Computed values

orthorhombic Na$_{2}$PdAs$_{2}$ (Cmcm, #63) / r2SCAN / mass density: 4.40 g/cc / energy of cohesion: 2.93 eV per atom
tetragonal SrBiI (P4/nmm, #129) / r2SCAN+rVV10 / mass density: 6.65 g/cc / energy relative to competing phases: -30 meV per atom / energy of cohesion: 3.33 eV per atom / density of states at the Fermi level: 0.23 per eV per atom
Rb2(OH)Br (P21/m) / r2SCAN+rVV10 / mass density: 3.49 g/cc / energy relative to competing phases: 9 meV per atom / energy of cohesion: 3.32 eV per atom
monoclinic Au$_{2}$P$_{3}$ (C2/m, #12) / r2SCAN+rVV10 / mass density: 8.54 g/cc / energy relative to competing phases: -56 meV per atom / energy of cohesion: 3.80 eV per atom / density of states at the Fermi level: 0.02 per eV per atom